Simulation summary

When beta-ZrI2 is calculated with r2SCAN+rVV10 shifted to the HSE06 gap, the calculated absorption onset relative to the band gap is 0.16 eV, the energy at which direct absorption first reaches 10 per micrometre is 0.97 eV, the direct absorption coefficient at 589 nm is 15 per μm and the ideal solar conversion efficiency of a 0.5 micron thick PV cell without phonon-assisted absorption is 19.8 %.
We ran r2SCAN+rVV10 on As2Te2S [R-3m, No. 166] and found that its mean Bader basin volume V_Bader of As is 18.5 Å3, its mean Bader basin volume V_Bader of Te is 34.8 Å3 and its mean Bader basin volume V_Bader of S is 21.6 Å3.
We ran r2SCAN+rVV10 on potassium lead cerium sulfide (K2PbCeS4) [P2/m, No. 10] and found that its formation enthalpy is -1.56 eV/atom.
When the Hf-Zr compound Hf3Zr4 [P63/m, No. 176] is calculated with r2SCAN meta-GGA, the plasma energy is 3.59 eV, the root mean square (RMS) electron velocity on the Fermi surface is 4.04 ×10⁵ m/s, the interconnect figure of merit ρλ is 16.6 ×10⁻¹⁶ Ω m², the minimum plasma frequency is 3.37 eV, the maximum plasma frequency is 3.99 eV and the ρλ product along the best axis is 12.6 ×10⁻¹⁶ Ω m².
We ran r2SCAN meta-GGA on lanthanum iron silicide (La2Fe3Si5) [Ibam, No. 72] and found that its average La Bader charge is 1.42 e, its average Fe Bader charge is -0.15 e and its average Si Bader charge is -0.47 e.
When Na5InS4 [P21/m] is calculated with r2SCAN shifted to the HSE06 gap, the static refractive index n(0) is 1.97, the clamped-ion dielectric permittivity ε(∞) is 3.89, the real part of the complex refractive index at 589 nm is 2.06, the static electronic birefringence is 0.022, the birefringence at 589 nm is 0.033 and the Abbe number (ν_d) is 14.
We ran r2SCAN shifted to the HSE06 gap on K3CrO3F3 [R3] and found that its n(E ⊥ c) at 589 nm is 1.89 and its index of refraction along c at a wavelength of 589 nm is 1.62.
We ran r2SCAN meta-GGA on the Ba-Au-In compound Ba8Au2In3 [Cmmm, No. 65] and found that its abs. cross section per particle volume (small sphere in water, 400–700 nm) is 33 μm²/μm³ and its abs. cross section per particle volume (small sphere in water, 700–1350 nm) is 8.5 μm²/μm³.